Simulation summary

When Nb₃VIr₄ (I4/mmm, tetragonal) is calculated with BEEF-vdW (remark: doubtful: it includes the strain energy of another functional's geometry), the energy relative to the composition-weighted average of NbIr and VIr in their P4/mmm forms is 21.47 meV per atom.
We ran PET-OMAD-S (machine-learned potential) on NbV₃Ir₄ (I4/mmm, tetragonal) (remark: doubtful: the cell and its end members may not have kept one structure) and found that its energy relative to the composition-weighted average of NbIr and VIr in their P4/mmm forms is 27.60 meV per atom.